Within r²SCAN+rVV10 shifted to the HSE06 gap, Bi<sub>3</sub>Ca<sub>6</sub>P (space group C2/m) is found to have a refractive index extrapolated to infinite wavelength of 3.07, an optical dielectric constant of 9.41, an index of refraction n for 589 nm light of 3.80, a static electronic birefringence of 0.087, a refractive-index anisotropy at 589 nm of 0.476 and an absorption threshold for vertical transitions at α = 1 μm⁻¹ of 1.31 eV.
Br<sub>6</sub>FrPa (space group R-3m) was studied in r²SCAN+rVV10 shifted to the HSE06 gap, where its refractive index extrapolated to infinite wavelength equals 1.84, its optical dielectric constant equals 3.39, its index of refraction n for 589 nm light equals 1.91, its static electronic birefringence equals 0.001, its refractive-index anisotropy at 589 nm equals 0.001 and its Abbe number V<sub>d</sub> equals 16.
Ba<sub>2</sub>BiO<sub>6</sub>Tc (space group I4/m) was studied in r²SCAN shifted to the HSE06 gap, where its refractive index extrapolated to infinite wavelength equals 2.55, its optical dielectric constant equals 6.50, its index of refraction n for 589 nm light equals 2.77, its static electronic birefringence equals 0.151, its refractive-index anisotropy at 589 nm equals 0.065 and its absorption threshold for vertical transitions at α = 1 μm⁻¹ equals 1.45 eV.
Within r²SCAN+U shifted to the HSE06 gap, CaZnCo2F8 (space group Cmmm) is found to have a refractive index extrapolated to infinite wavelength of 1.50, an optical dielectric constant of 2.25, an index of refraction n for 589 nm light of 1.51, a static electronic birefringence of 0.025, a refractive-index anisotropy at 589 nm of 0.026 and an Abbe number V<sub>d</sub> of 76.